Formula; Space group; Case; Functional; Magnetic ordering temperature T_C (force theorem) [K]; measured
L10 FeNi; P4/mmm; transition: Curie; PBE force theorem, Monte Carlo; 1297; Fe0.5Ni0.5 (alloy, γ (disordered fcc), Fm-3m): Curie temperature 790 K
MnCo4P; Cmcm; transition: Curie; PBE force theorem, Monte Carlo; 957; -
AgRhF6; P-1; transition: Curie; PBE force theorem, Monte Carlo; 71; -
Fe3Rh; Fm-3m; transition: Curie; PBE force theorem, Monte Carlo; 1393; -
MnPd3H; Pm-3m; transition: Curie; PBE force theorem, Monte Carlo; 271; -
Th2Zn17-type Y2Co17; -; transition: Curie; PBE force theorem, Monte Carlo; 1208; Curie temperature 1167 K (Th2Zn17 type)
Sr2MnOsO6; C2/c; transition: Curie; PBE force theorem, Monte Carlo; 495; -
Mn2Co4GaAs; P4/mmm; transition: Curie; PBE force theorem, Monte Carlo; 919; -
LiMnPdGe; F-43m; transition: Curie; PBE force theorem, Monte Carlo; 753; -
ScFe6Co6; C2/m; transition: Curie; PBE force theorem, Monte Carlo; 1577; -
Co9H; Immm; transition: Curie; PBE force theorem, Monte Carlo; 1223; -
Cu3Au-type MnNi3; -; transition: Curie; PBE force theorem, Monte Carlo; 931; Curie temperature 750 K (ordered)